Calculated properties

Task: estimate the PET-OMat-S (machine-learned potential) result for tetragonal CoPdNi2 (space group P4/mmm).
Answer: bulk modulus 189 GPa

Task: estimate the EAM (force field) result for monoclinic WNi5PtCu5 (space group Cm) (remark: doubtful: it relaxed to a cell whose proportions differ from the given one's by over 8%).
Answer: bulk modulus 164 GPa